Calculated properties

| Crystal | Case | Functional | Remark | Result |
|---|---|---|---|---|
| amorphous mixed oxide of indium, gallium and zinc in the atomic proportions 2:1:1 | In atom (neighbours O at 2.11, 2.18, 2.20, 2.21, 2.25 and 2.64 Å; nearest metal Zn at 3.24 Å; 3.97 Å from the defect) at an O vacancy with one H 2.3 Å away (charge 0; as H on metal; the missing O was bonded to 4 In; the metals nearest to the vacant site are In at 1.9 Å, In at 2.3 Å, In at 2.6 Å, In at 2.8 Å and In at 3.5 Å) | LAK on r2SCAN geometries | a learned potential made the glass; this form is never the stable one in HSE06 | s-channel spin population in the atom's projector augmented-wave sphere 0.002 electrons; np↑ − np↓ within the atomic PAW sphere 0.000 electrons; l = 2 spin population in the atom's PAW augmentation sphere 0.000 electrons |
| amorphous mixed oxide of indium, gallium and zinc in the atomic proportions 2:1:3 | O atom (neighbours Zn at 1.85 Å (which has 3 O), Zn at 1.92 Å (4 O), In at 2.09 Å (5 O); 2.56 Å from the defect) at an O vacancy with one H 3.0 Å away (charge 0; as H on metal; the missing O was bonded to 2 In and 2 Zn; the metals nearest to the vacant site are In at 1.8 Å, Zn at 2.1 Å, Zn at 2.1 Å, Zn at 2.5 Å and Zn at 3.4 Å) | r²SCAN | a learned potential made the glass; the structure isn't a minimum in HSE06; this form is never the stable one in HSE06 | s-channel spin population in the atom's projector augmented-wave sphere 0.005 electrons; np↑ − np↓ within the atomic PAW sphere 0.040 electrons |
| non-crystalline InGaZnO4 formed by cooling at 270 kelvin per picosecond | O atom (neighbours Ga at 1.89 Å (which has 3 O), In at 2.06 Å (4 O), In at 2.21 Å (6 O); 2.41 Å from the defect) at an O vacancy holding one H (charge 0; as H on metal; the missing O was bonded to 2 In and 1 Ga; nearest metals Ga at 1.9 Å, In at 2.3 Å, Zn at 2.7 Å, In at 2.7 Å and In at 3.6 Å) | r²SCAN | a learned potential made the glass; it may ionize in a larger cell; this form is never the stable one in HSE06 | s-channel spin population in the atom's projector augmented-wave sphere 0.008 electrons; np↑ − np↓ within the atomic PAW sphere 0.055 electrons |
| indium gallium oxide (amorphous, 1 In per 2 Ga) | O atom (neighbours Ga at 1.82 Å (which has 3 O), Ga at 1.88 Å (4 O), Ga at 2.19 Å (5 O); 2.92 Å from the defect) at an O vacancy (charge +1; the missing O was bonded to 3 Ga; nearest metals Ga at 1.6 Å, Ga at 1.8 Å, Ga at 2.1 Å, In at 3.1 Å and Ga at 3.6 Å) | LAK on r2SCAN geometries | a learned potential made the glass; it may ionize in a larger cell; this form is never the stable one in HSE06 | s-channel spin population in the atom's projector augmented-wave sphere 0.006 electrons; np↑ − np↓ within the atomic PAW sphere 0.052 electrons |
| amorphous mixed oxide of indium, gallium and zinc in the atomic proportions 5:1:3 | O atom (neighbours Zn at 1.98 Å (which has 4 O), In at 2.18 Å (5 O), In at 2.23 Å (6 O), In at 2.29 Å (5 O); 2.73 Å from the defect) at an O vacancy with one H 2.4 Å away (charge 0; as H on metal; the missing O was bonded to 2 In, 1 Ga and 1 Zn; the metals nearest to the vacant site are In at 2.0 Å, In at 2.0 Å, In at 2.6 Å, In at 3.3 Å and Ga at 3.5 Å) | HSE06 on r2SCAN geometries | a learned potential made the glass; the structure isn't a minimum in HSE06; it may ionize in a larger cell; this form is never the stable one in HSE06 | s-channel spin population in the atom's projector augmented-wave sphere 0.013 electrons; np↑ − np↓ within the atomic PAW sphere 0.050 electrons |
| amorphous In-Ga-Zn oxide (In:Ga:Zn = 10:1:1) | In atom (neighbours O at 2.11, 2.13, 2.16 and 2.22 Å; nearest metal In at 3.13 Å; 1.75 Å from the defect) with the most spin in its sphere at an O vacancy (charge +1; the missing O was bonded to 2 In and 1 Ga; nearest metals In at 1.8 Å, In at 2.2 Å, Ga at 2.8 Å, In at 3.2 Å and In at 3.5 Å) | LAK on r2SCAN geometries | a learned potential made the glass; it may ionize in a larger cell; this form is never the stable one in HSE06 | s-channel spin population in the atom's projector augmented-wave sphere 0.150 electrons; np↑ − np↓ within the atomic PAW sphere 0.095 electrons; l = 2 spin population in the atom's PAW augmentation sphere -0.001 electrons |
| indium zinc oxide (amorphous, 2 In per 1 Zn) | Zn atom (neighbours O at 1.92, 1.96 and 2.01 Å; nearest metal In at 2.73 Å; 1.93 Å from the defect) at an O vacancy with one H 2.6 Å away (charge 0; as H on metal; the missing O was bonded to 3 In and 1 Zn; the metals nearest to the vacant site are In at 1.8 Å, Zn at 1.9 Å, In at 2.2 Å, In at 2.7 Å and In at 3.4 Å) | LAK on r2SCAN geometries | a learned potential made the glass; the structure isn't a minimum in HSE06; it may ionize in a larger cell; this form is never the stable one in HSE06 | s-channel spin population in the atom's projector augmented-wave sphere 0.032 electrons; np↑ − np↓ within the atomic PAW sphere 0.047 electrons; l = 2 spin population in the atom's PAW augmentation sphere 0.018 electrons |
| amorphous mixed oxide of indium, gallium and zinc in the atomic proportions 1:2:1 | O atom (neighbours Ga at 1.89 Å (which has 4 O), In at 2.23 Å (4 O), In at 2.26 Å (5 O), In at 2.46 Å (5 O); 3.45 Å from the defect) at an O vacancy holding one H (charge 0; as H on metal; the missing O was bonded to 2 In and 1 Ga; nearest metals Ga at 2.0 Å, In at 2.1 Å, In at 2.2 Å, In at 3.2 Å and Zn at 3.3 Å) | r²SCAN | a learned potential made the glass; it may ionize in a larger cell; this form is never the stable one in HSE06 | s-channel spin population in the atom's projector augmented-wave sphere 0.019 electrons; np↑ − np↓ within the atomic PAW sphere 0.078 electrons |
| indium zinc oxide (amorphous, 1 In per 1 Zn) | O atom (neighbours Zn at 2.00 Å (which has 4 O), In at 2.05 Å (3 O), In at 2.18 Å (6 O), In at 2.26 Å (6 O); 3.74 Å from the defect) at an O vacancy holding one H (charge 0; as H on metal; the missing O was bonded to 2 In and 1 Zn; nearest metals Zn at 1.9 Å, In at 2.1 Å, In at 2.9 Å, In at 3.2 Å and In at 3.4 Å) | HSE06 on r2SCAN geometries | a learned potential made the glass; it may ionize in a larger cell; this form is never the stable one in HSE06 | s-channel spin population in the atom's projector augmented-wave sphere 0.005 electrons; np↑ − np↓ within the atomic PAW sphere 0.042 electrons |
| gallium zinc oxide (amorphous, 5 Ga per 1 Zn) | Ga atom (neighbours O at 1.82, 1.83, 1.88 and 1.96 Å; nearest metal Zn at 2.86 Å; 4.6 Å from the defect) at an O vacancy (charge +1; the missing O was bonded to 3 Ga; nearest metals Ga at 1.5 Å, Ga at 1.7 Å, Ga at 3.0 Å, Ga at 3.2 Å and Ga at 3.6 Å) | r²SCAN | a learned potential made the glass; this form is never the stable one in HSE06 | s-channel spin population in the atom's projector augmented-wave sphere 0.002 electrons; np↑ − np↓ within the atomic PAW sphere 0.003 electrons; l = 2 spin population in the atom's PAW augmentation sphere 0.002 electrons |
| amorphous In-Ga-Zn oxide (In:Ga:Zn = 1:4:1) | Ga atom (neighbours O at 1.87, 1.89, 1.98 and 2.30 Å; nearest metal Ga at 3.13 Å; 1.72 Å from the defect) with the most spin in its sphere at an O vacancy (charge +1; the missing O was bonded to 2 Ga and 1 Zn; nearest metals Ga at 1.7 Å, Ga at 2.5 Å, Zn at 2.6 Å, Ga at 2.9 Å and Ga at 3.5 Å) | HSE06 on r2SCAN geometries | a learned potential made the glass; it may ionize in a larger cell; this form is never the stable one in HSE06 | s-channel spin population in the atom's projector augmented-wave sphere 0.179 electrons; np↑ − np↓ within the atomic PAW sphere 0.104 electrons; l = 2 spin population in the atom's PAW augmentation sphere 0.004 electrons |
| amorphous In-Ga-Zn oxide (In:Ga:Zn = 1:3:2) | Zn atom (neighbours O at 1.93, 2.04, 2.04 and 2.13 Å; nearest metal In at 2.97 Å; 3.3 Å from the defect) at an O vacancy holding one H (charge 0; as H on metal; the missing O was bonded to 1 In and 2 Ga; nearest metals Ga at 1.8 Å, Ga at 2.0 Å, In at 2.4 Å, Zn at 3.3 Å and In at 3.6 Å) | HSE06 on r2SCAN geometries | a learned potential made the glass; this form is never the stable one in HSE06 | s-channel spin population in the atom's projector augmented-wave sphere 0.006 electrons; np↑ − np↓ within the atomic PAW sphere 0.003 electrons; l = 2 spin population in the atom's PAW augmentation sphere 0.003 electrons |